First-principles data

4H-SiC (P63mc), interstitial Fe, 4H polytype, charge +1, spin 3/2, about C3v symmetry, nucleus: Si with 4 C at 1.86 to 1.94 Å and 1 Fe at 2.48 Å, 2.48 Å from the atom with the most spin, mean of 3 alike by r2SCAN on HSE06 geometries => net spin on the atom (in its Voronoi cell) 0.004 electrons
diamond cubic silicon, substitutional magnesium (Mg_Si), charge +1, spin 3/2, about Td symmetry, nucleus: Si with 4 Si at 2.33 to 2.36 Å, 3.9 Å from the atom with the most spin, mean of 12 alike by PBEsol on HSE06 geometries (remark: a mean over unlike nuclei or directions) => net spin on the atom (in its Voronoi cell) 0.033 electrons
monoclinic hafnia, substitutional gold impurity at the hafnium site (Au_Hf), charge 0, spin 1/2, about C1 symmetry, nucleus: Hf with 7 O at 2.07 to 2.16 Å, 2.07 Å from the atom with the most spin by PBEsol on HSE06 geometries (remark: this charge is never the stable one) => net spin on the atom (in its Voronoi cell) -0.013 electrons
low quartz (silica), boron-magnesium pair (B_Si–Mg_Si), charge 0, spin 1/2, about C1 symmetry, nucleus: Si with 4 O at 1.59 to 1.72 Å, 2.43 Å from the atom with the most spin by DD-PBE0 on HSE06 geometries => net spin on the atom (in its Voronoi cell) 0.001 electrons
zircon-type hafnium silicate, hafnium vacancy (V_Hf), charge +2, spin 1, about C2 symmetry, nucleus: Si with 4 O at 1.62 to 1.63 Å, 3.38 Å from the atom with the most spin by PBEsol on HSE06 geometries (remark: the state is in doubt) => net spin on the atom (in its Voronoi cell) 0.000 electrons
zinc-blende SiGe (F-43m), B on Si's site next to a vacancy of Si, an ordered alloy, charge -1, spin 1, about Cs symmetry, nucleus: Si with 4 Ge at 2.40 to 2.42 Å, 2.42 Å from the atom with the most spin, mean of 2 alike by HSE06 => net spin on the atom (in its Voronoi cell) 0.057 electrons, net s spin on the atom (in its PAW sphere) 0.003 electrons, net p spin on the atom (in its PAW sphere) 0.016 electrons, net d spin on the atom (in its PAW sphere) 0.003 electrons
beta-silicon nitride (P6_3/m), substitutional gold impurity at the silicon site (Au_Si), charge 0, spin 1/2, about C1 symmetry, nucleus: Au with 4 N at 1.95 to 2.14 Å, part of the defect, 2.14 Å from the atom with the most spin by r2SCAN on HSE06 geometries (remark: the ground state is unsure) => net spin on the atom (in its Voronoi cell) 0.283 electrons
α-aluminum oxide (R-3c), carbon-oxygen pair (C_Al–O_i), charge +2, spin 1/2, about C1 symmetry, nucleus: C with 4 O at 1.37 to 1.41 Å, part of the defect, 2.83 Å from the atom with the most spin by r2SCAN on HSE06 geometries => net spin on the atom (in its Voronoi cell) 0.001 electrons
Si2N2O (disilicon dinitride oxide) (Cmc2_1), substitutional copper impurity at the silicon site (Cu_Si), charge 0, spin 3/2, about C1 symmetry, nucleus: Cu with 1 O at 1.81 Å and 3 N at 1.87 to 1.89 Å, part of the defect and with the most spin by r2SCAN on HSE06 geometries => net spin on the atom (in its Voronoi cell) 0.935 electrons
InGaZnO4 (IGZO) (P2/m), substitutional selenium impurity at the oxygen site (Se_O), Ga and Zn ordered in rows, charge +3, spin 1/2, on the O site with 1 Ga and 3 In at a mean 2.15 Å, about C1 symmetry, nucleus: Se with 1 O at 1.84 Å, 2 In at 2.50 to 2.89 Å and 1 Ga at 2.63 Å, part of the defect and with the most spin by r2SCAN on HSE06 geometries (remark: this charge is never the stable one) => net spin on the atom (in its Voronoi cell) 0.444 electrons